Calculated properties

the cubic GaAs(100)/trigonal CaZn₂As₂(10-11) heterointerface, coincidence cell 3 was studied in r²SCAN+rVV10 with HSE06 band edges, where its ΔEv (GaAs relative to CaZn₂As₂) equals -0.184 eV and its ΔEc (GaAs relative to CaZn₂As₂) equals -0.0922 eV.
Within r²SCAN+rVV10 with HSE06 band edges, the tetragonal K₂HgO₂(001)/cubic SrO(100) heterointerface is found to have a ΔEv (K₂HgO₂ relative to SrO) of 0.400 eV and a ΔEc (K₂HgO₂ relative to SrO) of -1.09 eV.
Within r²SCAN+rVV10 with HSE06 band edges, the cubic ScPtSb(110)/cubic TlCl(110) heterointerface is found to have a ΔEv (ScPtSb relative to TlCl) of 2.48 eV and a ΔEc (ScPtSb relative to TlCl) of 0.990 eV.
Within r²SCAN+rVV10 with HSE06 band edges, the rhombohedral RbSmS₂(10-11)/rhombohedral SrCN₂(01-12) heterointerface, coincidence cell 2 (remark: 4f levels left out) is found to have a ΔEv (RbSmS₂ relative to SrCN₂) of 0.000308 eV and a ΔEc (RbSmS₂ relative to SrCN₂) of -1.32 eV.
Within r²SCAN+rVV10 with HSE06 band edges, the tetragonal Ba₂HfS₄(001)/cubic CaTe(100) heterointerface is found to have a ΔEv (Ba₂HfS₄ relative to CaTe) of -1.17 eV and a ΔEc (Ba₂HfS₄ relative to CaTe) of -1.58 eV.
F-43m InSb(110) on Pnma LaInO3(100) was studied in r²SCAN+rVV10 with HSE06 band edges, where its ΔEv (InSb relative to LaInO₃) equals 2.79 eV and its ΔEc (InSb relative to LaInO₃) equals -1.34 eV.
the cubic MgSe(100)/cubic ScPtSb(100) heterointerface was studied in r²SCAN+rVV10 with HSE06 band edges, where its ΔEv (MgSe relative to ScPtSb) equals -2.25 eV and its ΔEc (MgSe relative to ScPtSb) equals -0.495 eV.
the monoclinic Nb₂O₅(100)/hexagonal InGaO₃(0001) heterointerface was studied in r²SCAN+rVV10 with HSE06 band edges, where its ΔEv (Nb₂O₅ relative to InGaO₃) equals 0.0711 eV and its ΔEc (Nb₂O₅ relative to InGaO₃) equals 0.881 eV.
Within r²SCAN+rVV10 with HSE06 band edges, the orthorhombic YBO₃(100)/tetragonal BaO₂(110) heterointerface is found to have a ΔEv (YBO₃ relative to BaO₂) of -0.997 eV and a ΔEc (YBO₃ relative to BaO₂) of 2.26 eV.
the orthorhombic BeAl₂O₄(010)/cubic Ge(100) heterointerface was studied in r²SCAN+rVV10 with HSE06 band edges, where its ΔEv (BeAl₂O₄ relative to Ge) equals -4.80 eV and its ΔEc (BeAl₂O₄ relative to Ge) equals 2.93 eV.
Within r²SCAN+rVV10 with HSE06 band edges, the tetragonal CdZnTe₂(001) [zincblende (100)]/cubic LiBr(100) heterointerface is found to have a ΔEv (CdZnTe₂ relative to LiBr) of 2.32 eV and a ΔEc (CdZnTe₂ relative to LiBr) of -2.28 eV.
Within r²SCAN+rVV10 with HSE06 band edges, the orthorhombic Te₂SO₇(010)/cubic NaF(100) heterointerface is found to have a ΔEv (Te₂SO₇ relative to NaF) of -1.03 eV and a ΔEc (Te₂SO₇ relative to NaF) of -5.04 eV.
Pmn21 Ag3AsS4(010) on I-42d CuGaSe2(101) was studied in r²SCAN+rVV10 with HSE06 band edges, where its ΔEv (Ag₃AsS₄ relative to CuGaSe₂) equals -0.612 eV and its ΔEc (Ag₃AsS₄ relative to CuGaSe₂) equals -0.387 eV.
Within r²SCAN+rVV10 with HSE06 band edges, the orthorhombic SrZrO₃(001)/tetragonal CuInSe₂(110) heterointerface is found to have a ΔEv (SrZrO₃ relative to CuInSe₂) of -2.55 eV and a ΔEc (SrZrO₃ relative to CuInSe₂) of 2.01 eV.
Within r²SCAN+rVV10 with HSE06 band edges, the orthorhombic Zn₂SnO₄(101) [spinel (111)]/orthorhombic AlGaN₂(010) [wurtzite (10-10)] heterointerface is found to have a ΔEv (Zn₂SnO₄ relative to AlGaN₂) of -1.04 eV and a ΔEc (Zn₂SnO₄ relative to AlGaN₂) of -2.61 eV.
Within r²SCAN+rVV10 with HSE06 band edges, the cubic Ag₂MoO₄(111)/orthorhombic SrGa₂Te₄(110) heterointerface, coincidence cell 2 is found to have a ΔEv (Ag₂MoO₄ relative to SrGa₂Te₄) of -0.757 eV and a ΔEc (Ag₂MoO₄ relative to SrGa₂Te₄) of 1.89 eV.
the trigonal Rb₂PtC₂(10-10)/orthorhombic Bi₂SiO₅(110) heterointerface, coincidence cell 2 was studied in r²SCAN+rVV10 with HSE06 band edges, where its ΔEv (Rb₂PtC₂ relative to Bi₂SiO₅) equals 1.96 eV and its ΔEc (Rb₂PtC₂ relative to Bi₂SiO₅) equals -0.293 eV.
Within r²SCAN+rVV10 with HSE06 band edges, Pbcn AlTaO4(010) on P3221 SiO2(10-11), fit 2 is found to have a ΔEv (AlTaO₄ relative to SiO₂) of 0.581 eV and a ΔEc (AlTaO₄ relative to SiO₂) of -2.30 eV.
Within r²SCAN+rVV10 with HSE06 band edges, Pnma LaBO3(101) on I-43d Bi4Si3O12(100) is found to have a ΔEv (LaBO₃ relative to Bi₄Si₃O₁₂) of -0.287 eV and a ΔEc (LaBO₃ relative to Bi₄Si₃O₁₂) of 1.61 eV.
the tetragonal AlGaAs₂(100) [zincblende (110)]/orthorhombic Bi₂S₃(100) heterointerface was studied in r²SCAN+rVV10 with HSE06 band edges, where its ΔEv (AlGaAs₂ relative to Bi₂S₃) equals 1.46 eV and its ΔEc (AlGaAs₂ relative to Bi₂S₃) equals 1.58 eV.
the orthorhombic Ca₂SiO₄(010)/tetragonal ZrO₂(100) heterointerface was studied in r²SCAN+rVV10 with HSE06 band edges, where its ΔEv (Ca₂SiO₄ relative to ZrO₂) equals -0.574 eV and its ΔEc (Ca₂SiO₄ relative to ZrO₂) equals -0.336 eV.
Within r²SCAN+rVV10 with HSE06 band edges, the cubic KF(100)/cubic Si(110) heterointerface, coincidence cell 2 is found to have a ΔEv (KF relative to Si) of -5.31 eV and a ΔEc (KF relative to Si) of 1.98 eV.
Within r²SCAN+rVV10 with HSE06 band edges, the orthorhombic Bi₂SiO₅(100)/hexagonal ZnO(11-20) heterointerface is found to have a ΔEv (Bi₂SiO₅ relative to ZnO) of -0.405 eV and a ΔEc (Bi₂SiO₅ relative to ZnO) of 0.811 eV.
Within r²SCAN+rVV10 with HSE06 band edges, the cubic InSb(110)/rhombohedral AgInO₂(01-12) heterointerface, coincidence cell 2 is found to have a ΔEv (InSb relative to AgInO₂) of 1.65 eV and a ΔEc (InSb relative to AgInO₂) of 0.120 eV.